r2SCAN run on amorphous InGaZnO4, O atom (bonded to 2 Ga and 1 Zn; 3.24 Å from the defect) at an O vacancy holding one H (charge +1; as H on metal; the missing O was bonded to 1 In, 1 Ga and 2 Zn; nearest metals Ga at 1.9 Å, In at 2.3 Å, Zn at 2.6 Å, Zn at 3.1 Å and In at 3.6 Å) (remark: such values missed their lab check; a learned potential made the glass; includes a lasting rearrangement of the glass) finished: C_Q(¹⁷O) = 5.77 MHz, quadrupolar asymmetry parameter ηQ = 0.18
r2SCAN run on quartz (silica) (P3₂21, trigonal), S_O–P_Si, defect charge of -1 (remark: such values missed their lab check) finished: initial-state O 1s core-level shift ΔEB with respect to the perfect crystal for the atom at 3.6 Å from the defect centre = -1.28 eV, initial-state O 1s core-level binding-energy shift relative to the perfect crystal (single atom 3.7 Å from the defect center, lower value of the 2 inequivalent sites at that distance) = -0.99 eV, initial-state ΔEB(O 1s) w.r.t. perfect crystal (one atom at r = 3.7 Å from defect center, higher-valued of 2 site types at this r) = -0.78 eV, initial-state O 1s core-level shift ΔEB with respect to the perfect crystal for the atom at 3.9 Å from the defect centre = -0.87 eV, initial-state O 1s core-level shift ΔEB with respect to the perfect crystal for the atom at 5.1 Å from the defect centre = -1.17 eV